When ZrTe₃O₈ [Ia3̄] is calculated with r²SCAN, the 2p orbital population per O atom (occupied states) is 5.0 and the centre of gravity of the occupied O 2p states with respect to the top of the valence band is -2.28 eV. When intermetallic La₅Ir₂Sn₂ [Cmce] is calculated with r²SCAN, the D(EF) is 0.76 per eV per atom.